We ran PBEsol on orthorhombic Cu$_{3}$Ag$_{2}$Zn (Cmmm) and found that its mean density of states in a window of roughly ±0.4 eV centred on E$_{F}$ is 0.283 states/eV per atom.
We ran LDA on an ultrathin sheet of monoclinic ordered MoS$_{0.5}$SeTe$_{0.5}$ (Cm) (thickness of 2 layers) (remark: doubtful) and found that its electron affinity (EA) is 4.3 eV.
When trigonal RbCoO$_{6}$I (P312) is calculated with r²SCAN, the a is 4.973 angstrom and the unit cell dimension c is 6.441 angstrom.
We ran PBEsol on the $\mathrm{Ra_{i}}^{×}$ defect in trigonal RaMnTeO$_{6}$ (P312) (27-site supercell) and found that its cell spin magnetic moment is 7.03 μ_B and its largest single-site spin moment (m$_{max}$) is 2.185 μ_B.